[r²SCAN+rVV10] Se in P3121, (0001)-plane biaxial strain: -3%: energy relative to the unstrained cell = 3.834 meV/atom, mean in-plane stress, positive in tension = -0.724 GPa
[PBEsol+D3] Sb2Se3, isolated sheet, both in-plane lattice constants changed by -2%: ionization energy = 5.0 eV
[AM05] L12 Ni3Ge, under an applied pressure of 4 GPa: lowest optical phonon at the zone centre (negative if imaginary) = 216.9 cm⁻¹
[PBEsol] HfSnSSe3 in P3m1: hole mass (harmonic mean over directions) = 0.561 m_e